Simulation summary

## MgLa2TiO6 in R-3
DFT (PBE) results
mass per unit volume: 5.967 g/cm³
mean NN distance: 2.067 Å
unit cell dimension a: 5.633 Å
c: 13.55 Å
mean bond length between the Ti site and its 6 nearest neighbours: 1.969 Å

## In$_{3}$GaSb$_{2}$Bi$_{2}$ in No. 8
DFT (PBEsol) results
mass per unit volume: 6.450 g/cm³
mean NN distance: 2.769 Å
unit cell dimension a: 15.26 Å
unit-cell edge length b: 4.597 Å
c: 8.013 Å
β (conventional cell): 99.91 degrees

## CaMgO$_{2}$ in No. 156
DFT (PBEsol) results
mass per unit volume: 2.739 g/cm³
mean NN distance: 2.044 Å
unit cell dimension a: 3.524 Å
c: 21.73 Å
mean bond length between the Ca site and its 4 nearest neighbours: 2.190 Å

## ZrVC$_{2}$ in No. 166
DFT (PBE) results
mass per unit volume: 6.306 g/cm³
mean NN distance: 2.184 Å
unit cell dimension a: 3.143 Å
c: 15.34 Å
mean bond length between the V site and its 6 nearest neighbours: 2.145 Å